Calculated properties

compound  symmetry  case  method  result
AgCu$_2$I$_4$  I$\bar{4}$  Ag$_{Cu}$[0] (site 2 of 2), 35-atom cell  HSE06  D(E) averaged from about 0.4 eV below to about 0.4 eV above E$_F$ 0.606 states/eV per atom
Zr5Al3N  P63/mcm  S substituting for N, 1 in 4  LDA  D(E) averaged from about 0.4 eV below to about 0.4 eV above E$_F$ 0.750 states/eV per atom
Sc$_3$SnCN  P$\bar{3}$m1  O$_{N}$, 1 in 6  LDA  D(E) averaged from about 0.4 eV below to about 0.4 eV above E$_F$ 0.350 states/eV per atom
D022 VAl3  I4/mmm  -  MS-PBEl  D(E) averaged from about 0.4 eV below to about 0.4 eV above E$_F$ 0.265 states/eV per atom
CrFeNi$_6$  P4/mmm  -  PBEsol  D(E) averaged from about 0.4 eV below to about 0.4 eV above E$_F$ 1.133 states/eV per atom; near-E$_F$ spin polarization 5.95 %; max. atomic spin moment m$_s$ 2.954 Bohr magnetons
VCr$_2$Pt$_8$  Immm  -  vdW-DF2  D(E) averaged from about 0.4 eV below to about 0.4 eV above E$_F$ 0.835 states/eV per atom; near-E$_F$ spin polarization 23.37 %; max. atomic spin moment m$_s$ 2.402 Bohr magnetons
ordered SnSSe$_{0.75}$Te$_{0.25}$  Pm  -  r2SCAN+D3(BJ)  D(E) averaged from about 0.4 eV below to about 0.4 eV above E$_F$ 0.082 states/eV per atom
Pt$_3$Ni$_2$CuAl$_9$  P3m1  Ga$_{Pt}$ (site 1 of 3), 1 in 9  HSE06  D(E) averaged from about 0.4 eV below to about 0.4 eV above E$_F$ 0.162 states/eV per atom
ScIrSn  P4/nmm  -  HSE06  D(E) averaged from about 0.4 eV below to about 0.4 eV above E$_F$ 0.216 states/eV per atom
Pt3AgCu2Al2  Pmmm  -  HISS  D(E) averaged from about 0.4 eV below to about 0.4 eV above E$_F$ 0.177 states/eV per atom
Sr3AlO  Pm-3m  -  PBEsol  D(E) averaged from about 0.4 eV below to about 0.4 eV above E$_F$ 0.686 states/eV per atom
SrMg$_8$Ir$_4$  I4/mmm  Mg$_{i}$[0], 52-atom cell  SCAN+rVV10  D(E) averaged from about 0.4 eV below to about 0.4 eV above E$_F$ 0.587 states/eV per atom
Ga4NP2Sb  Pmm2  Te substituting for Sb, 1 in 4  LDA  D(E) averaged from about 0.4 eV below to about 0.4 eV above E$_F$ 0.148 states/eV per atom
NbPt6In  P4/mmm  W substituting for Nb, 1 in 4  r²SCAN  D(E) averaged from about 0.4 eV below to about 0.4 eV above E$_F$ 0.469 states/eV per atom
Cu$_2$AlS$_3$  Cc  -  PBEsol  D(E) averaged from about 0.4 eV below to about 0.4 eV above E$_F$ 0.488 states/eV per atom
TiPt$_3$Se$_8$  P$\bar{3}$m1  Ti$_{Pt}$[0] (site 2 of 2), 36-atom cell  r2SCAN+D3(BJ)  D(E) averaged from about 0.4 eV below to about 0.4 eV above E$_F$ 0.284 states/eV per atom
ordered Sn$_{0.5}$Ge$_{0.25}$Si$_{0.25}$  Pm  -  optPBE-vdW  D(E) averaged from about 0.4 eV below to about 0.4 eV above E$_F$ 0.088 states/eV per atom
ordered Hf$_{0.75}$Ti$_{0.25}$N  P4/mmm  O$_{N}$ (next to 2 Hf and 4 Ti), 1 in 16  LDA  D(E) averaged from about 0.4 eV below to about 0.4 eV above E$_F$ 0.354 states/eV per atom
Sc$_4$IrCu$_2$Zn  R$\bar{3}$m  Vac$_{Sc}$[0] (14-fold site), 32-atom cell  BEEF-vdW  D(E) averaged from about 0.4 eV below to about 0.4 eV above E$_F$ 0.717 states/eV per atom
Ta2W2S7Te  P1  -  LDA  D(E) averaged from about 0.4 eV below to about 0.4 eV above E$_F$ 0.468 states/eV per atom
La$_2$MnIr$_3$Si$_4$  P$\bar{4}$m2  Vac$_{Ir}$[0] (4-fold site), 30-atom cell  HISS  D(E) averaged from about 0.4 eV below to about 0.4 eV above E$_F$ 0.400 states/eV per atom; near-E$_F$ spin polarization 1.91 %; total spin magnetic moment of the cell 11.8 Bohr magnetons; max. atomic spin moment m$_s$ 4.251 Bohr magnetons
Sr$_2$Rh$_4$BiSb$_3$  C222  Vac$_{Sr}$[0], 30-atom cell  PBEsol  D(E) averaged from about 0.4 eV below to about 0.4 eV above E$_F$ 0.689 states/eV per atom
Ti$_3$S  Cmcm  P$_{S}$, 1 in 6  PBEsol  D(E) averaged from about 0.4 eV below to about 0.4 eV above E$_F$ 0.839 states/eV per atom
Pt5GaP  P4/mmm  Ag substituting for Ga, 1 in 4  r²SCAN  D(E) averaged from about 0.4 eV below to about 0.4 eV above E$_F$ 0.321 states/eV per atom